| Compound | Space group | Theory | Result |
|---|---|---|---|
| tetragonal AlMn$_{4}$Nb$_{3}$ | P4/mmm | r²SCAN | largest sphere-integrated spin magnetic moment 3.41 Bohr magnetons |
| monoclinic MnCoNiS$_{3}$ | P2$_{1}$/m | r²SCAN+rVV10 | largest sphere-integrated spin magnetic moment 3.46 Bohr magnetons |
| triclinic Co$_{3}$Sr$_{4}$C$_{5}$ | P$\bar{1}$ | r²SCAN | largest sphere-integrated spin magnetic moment 1.58 Bohr magnetons |
| rhombohedral CsCmTe$_{2}$ | R$\bar{3}$m | r²SCAN+rVV10 | largest sphere-integrated spin magnetic moment 6.85 Bohr magnetons |
| hexagonal FeZr$_{5}$Sb$_{3}$ | P6$_{3}$/mcm | r²SCAN | largest sphere-integrated spin magnetic moment 2.42 Bohr magnetons; total energy of the lowest non-AM ordering minus that of the lowest AM ordering -36 meV per magnetic atom |
| monoclinic Zr$_{2}$UNa$_{2}$Se$_{6}$ | C2/m | r²SCAN+rVV10 | largest sphere-integrated spin magnetic moment 2.40 Bohr magnetons |
| tetragonal ZnV$_{4}$ | I4/mmm | r²SCAN | largest sphere-integrated spin magnetic moment 1.43 Bohr magnetons |
| hexagonal Al$_{3}$MnNb$_{2}$ | P6$_{3}$/mmc | r²SCAN | largest sphere-integrated spin magnetic moment 3.18 Bohr magnetons; total energy of the lowest non-AM ordering minus that of the lowest AM ordering -35 meV per magnetic atom |